Simulation summary

r2SCAN+rVV10 run on trigonal Ba3 Ge5 Si1 (space group P31m) finished: shear modulus = 34 GPa, Young's modulus = 84 GPa
r2SCAN+rVV10 run on monoclinic Na1 Nb1 S6 (space group Cc) finished: shear modulus = 13 GPa, Young's modulus = 33 GPa
r2SCAN run on SrRu2As2 (space group I4/mmm) finished: shear modulus = 43 GPa, Young's modulus = 109 GPa
r2SCAN+rVV10 run on orthorhombic Be1 K2 O4 Ti1 (space group Pca2_1) finished: shear modulus = 38 GPa, Young's modulus = 97 GPa
r2SCAN run on monoclinic As3 Cu1 Si17 (space group Pm) finished: shear modulus = 45 GPa, Young's modulus = 112 GPa
r2SCAN+rVV10 run on monoclinic Br3 F1 Hg2 (space group C2/m) finished: shear modulus = 5 GPa, Young's modulus = 13 GPa
r2SCAN run on tetragonal Al3 Cu1 (space group P4/mmm) finished: shear modulus = 59 GPa, Young's modulus = 150 GPa
r2SCAN run on Ba2C6O (space group P-3m1) finished: shear modulus = 67 GPa, Young's modulus = 168 GPa
r2SCAN run on triclinic Al3 P5 Sn1 Zn1 (space group P1) finished: shear modulus = 48 GPa, Young's modulus = 121 GPa
PBEsol run on hexagonal Cd1 N1 Zr2 (space group P6_3/mmc) finished: shear modulus = 75 GPa, Young's modulus = 189 GPa
r2SCAN+rVV10 run on Ga3SbCl6 (space group P21) finished: shear modulus = 6 GPa, Young's modulus = 14 GPa
r2SCAN run on triclinic Al1 B6 Gd1 Na1 O18 Sr4 Y1 (space group P1) finished: shear modulus = 43 GPa, Young's modulus = 110 GPa
r2SCAN run on hexagonal Al4 C4 Hf1 (space group P6_3mc) finished: shear modulus = 142 GPa, Young's modulus = 340 GPa
r2SCAN+rVV10 run on tetragonal ordered Ge0.75Si0.25 (space group P-4m2) finished: shear modulus = 60 GPa, Young's modulus = 143 GPa
r2SCAN run on Lu6Ta3C8 (space group P-31m) finished: shear modulus = 135 GPa, Young's modulus = 323 GPa
r2SCAN+rVV10 run on CaPdTe (space group F-43m) finished: shear modulus = 32 GPa, Young's modulus = 84 GPa
r2SCAN run on orthorhombic Zn(OH)F (zinc hydroxide fluoride) (space group Cmc2_1) finished: shear modulus = 23 GPa, Young's modulus = 64 GPa
r2SCAN run on monoclinic Ga1 Mo1 O4 (space group C2/m) finished: shear modulus = 43 GPa, Young's modulus = 116 GPa
r2SCAN run on triclinic As5 Fe4 Se3 (space group P1) finished: shear modulus = 96 GPa, Young's modulus = 227 GPa
r2SCAN run on tetragonal Pd19 Tl5 (space group P4/mmm) finished: shear modulus = 41 GPa, Young's modulus = 114 GPa
PBEsol run on L12 NbZn3 (space group Pm-3m) finished: shear modulus = 82 GPa, Young's modulus = 206 GPa
r2SCAN+rVV10 run on cubic Y2Te3 (yttrium sesquitelluride) (space group Ia-3) finished: shear modulus = 17 GPa, Young's modulus = 44 GPa
r2SCAN run on A15 Zr3Au finished: shear modulus = 56 GPa, Young's modulus = 145 GPa
r2SCAN+D4 run on Sb2Te2S (space group R-3m) finished: shear modulus = 18 GPa, Young's modulus = 45 GPa